Cd-doped wurtzite ZnS with Cd on 4.17% of cation sites, no applied stress, one quasirandom Zn46Cd2S48 supercell, single-domain homogeneous reversal by way of the h-BN-type structure by r²SCAN+rVV10 -> V‡ per cation site 39.37 Å³, c/a ratio at the transition state 1.469, computed band-gap energy (at the transition state) 1.9 eV
gallium(III) nitride (GaN), iridium at an interstitial site, charge 0, spin 1/2, about Cs symmetry, nucleus: Ir with 3 N at 1.99 to 2.44 Å and 5 Ga at 2.21 to 2.58 Å, part of the defect and with the most spin by r²SCAN on HSE06 geometries -> Voronoi spin population of the atom 0.471 electrons
hydroxylated (101) face of α-cristobalite SiO2 with 4.9 OH nm⁻² present as single silanols, band of the Si-O stretch of O bonded to Al and Si (mixed with the Al-O stretch of O bonded to Al and Si; one mode per cell) at the reacting site before the step Al-O-H* + Hf(NMe2)4 → Al-O-Hf(NMe2)3* + HNMe2 (earlier: AlMe3 monomer binds at O-H and loses Me as CH4, then H2O replaces the grafted group's Me with OH, releasing CH4 (twice)), 1.6 nm² surface cell by rev-vdW-DF2 (remark: such values missed their lab check in r2SCAN+rVV10) -> harmonic frequency ω 1080 cm-1
near-interface In_Hf in an a-HfO2/a-In3GaZn2O8 stack, a-HfO2 side, 5.7 Å from interface 1, site with 6 O nearest neighbors by hybrid DFT (HSE06) (remark: one site in one model; one charge is only metastable; the glass itself may hold the carrier; this method missed its lab check) -> (0/-1) charge transition level above the VBM of amorphous In3GaZn2O8 -0.25 eV, thermodynamic transition level (0/-1), energy below the conduction band minimum of amorphous In3GaZn2O8 2.51 eV, (0/-1) charge transition level above the VBM of amorphous HfO2 0.22 eV, thermodynamic transition level (0/-1), energy below the conduction band minimum of amorphous HfO2 5.33 eV
luzonite Ga0.75Al0.25As in #215, sodium substituting for gallium, chemically ordered alloy by hybrid DFT (HSE06) -> ZPL of the conduction-band-to-defect transition (initial charge state -1) 1.02 eV, relaxation energy E_rel (electron capture, initial charge -1) 0.22 eV, mean energy of the phonons coupled to electron capture by a center of charge -1 23 meV, lower bound to the Huang-Rhys S factor for electron capture at a centre in charge state -1 9.9, classical energy barrier to non-radiative electron capture by the defect in charge state -1 0.70 eV, emission peak energy for radiative electron capture in charge state -1 0.79 eV
rearranged form of amorphous HfO2 with F, then modified (O replaced by 2 F: 3.3 per nm²), recoil ejection of HfF from the surface, single trajectory, 15.31 eV kick to the whole HfF group along the outward normal (1 Hf-O and 5 Hf-F surface bonds, Hf 2.21 Å below the topmost atom), 1.19 nm² cell at 0 K, fragment taken as the kicked atoms with the ligands they carried, less any lost on the way by r²SCAN molecular dynamics (remark: may be off, as the trajectory didn't conserve energy well; a learned potential made the glass) -> m_sph of the departing fragment at t = 140.55 fs 0.00 μ_B, m_sph of the departing fragment at t = 164.54 fs 0.00 μ_B, m_sph of the departing fragment at t = 188.53 fs 0.00 μ_B, m_sph of the departing fragment at t = 209.53 fs 0.00 μ_B, m_sph of the departing fragment at t = 236.53 fs 0.00 μ_B
amorphous In-Ga-Zn-O (In:Ga:Zn = 3:1:1), O atom (bonded to 2 In, 1 Ga and 1 Zn at 1.91 to 2.29 Å), quenched structure 7, no defects by LAK on r²SCAN geometries (remark: such values missed their lab check; a learned potential made the glass) -> nuclear quadrupole coupling constant C_Q of ¹⁷O 3.13 MHz
bare Cu2O(111), Hf atom (bonded to 3 N and 5 C, and to O of the surface) of intact adsorbed HfCp(NMe2)3, coverage 0.81 per nm² by HSE06 ΔSCF on r²SCAN+rVV10 geometries (remark: its lab check passed, but had no case like this; another termination may be more stable; the surface is metastable, as it has a lower form; partly dissociated, with a bond stretched by over 18%; its calibration, in a metal, may not carry over; less sure, as electrons probably drifted into a level that the hole pulls down; less sure for a transition metal in a compound) -> BE(Hf 4f7/2) relative to E_vac of the surface prior to adsorption (single-line experimental calibration) 21.33 eV